Compound, Space group, Method, Remark, "E_mix (ref. Tl4ZrTe4 and In4ZrTe4, both C2/m) [meV atom⁻¹]"
Tl5In3Zr2Te8, "P1, #1", SCAN0, doubtful: it includes the strain energy of another functional's geometry, -5.846
Tl2In2ZrTe4, P-1, HSE06, doubtful: it includes the strain energy of another functional's geometry, -6.711